Computed values

r2SCAN predicts that Ag at the Σ19 (331)[1-10] symmetric tilt grain boundary in fcc Cu (substitutional at Cu site, 3.59 solute atoms/nm²) has a closest Ag-Cu approach of 2.50 Å, a shortest Ag-Ag contact of 2.53 Å, a Bader-analysis charge state of the silver solute (negative = electrons gained) of -0.05 e and a segregation-induced normal expansion of the grain boundary, relative to the undecorated boundary of 0.20 Å.